DFT results

## O1 Pb1, free-standing 2D crystal, +2% uniaxial strain along a shortest lattice vector, other dimensions held
DFT-PBEsol results
ionization potential: 4.88 eV

## AlSe, sheet, +0.75% uniaxial strain along a shortest lattice vector
PBEsol+D3(BJ) results
ionization potential: 5.11 eV

## Ge2 S5 Sc2, free-standing 2D crystal
hybrid DFT (HSE06) results
ionization potential: 6.26 eV

## Ba3 O6 S1, free-standing 2D crystal
DFT (LDA) results
ionization potential: 4.70 eV

## WMoS4, sheet, +0.5% biaxial strain in its plane
DFT (r2SCAN) results
ionization potential: 5.99 eV

## Se2 W1, free-standing 2D crystal, +0.5% biaxial strain in its plane
DFT-PBEsol results
ionization potential: 5.16 eV

## Bi2 Se4 Sn1, free-standing 2D crystal
DFT (r2SCAN) results
remark: doubtful
ionization potential: 5.81 eV

## Hf1 S1 Se1, free-standing 2D crystal
DFT-PBE results
ionization potential: 5.85 eV